Simulation summary

At the r2SCAN+SOC level, tetragonal LaC2 (space group I4/mmm) (+1.2% biaxial strain in the (001) plane) shows a density of states within about 0.2 eV of the Fermi energy of 0.333 states/eV per atom, an average band velocity magnitude at E_F of 7.396 10⁵ m/s, a strain energy of 3.172 meV per atom and a ⟨σ_∥⟩ (tension positive) of 2.407 GPa.
At the PET-MAD-S 1.6 (machine-learned potential) level, fluorite-type PtGa2 (space group Fm-3m) (-3% biaxial strain in the (110) plane, other dimensions held) shows a strain energy of 22.97 meV per atom and a ⟨σ_∥⟩ (tension positive) of -7.760 GPa.
According to RPBE, ScInN2 (space group P3m1) has a theoretical direct gap E_g,dir of 1.363 eV.
At the PBE level, AlInN2 (space group R-3m) shows an electron band mass of 0.19 m_e.